Computed values

Compound & System & Theory & Remark & Defect level (+4/+3) above E$_V$ of a-HfO$_2$ [eV] \\
\hline
near-interfacial V_O defect with one S atom added, a-HfO$_2$ on a-SiO$_2$ & distance from interface 1 into the amorphous HfO$_2$: 1.2 Å & r2SCAN & one site in one model; a metastable level in HSE06; the defect moves or rebonds away from this site; includes a wider rearrangement of the stack; the same calculation in HSE06 missed its lab check & 2.13 \\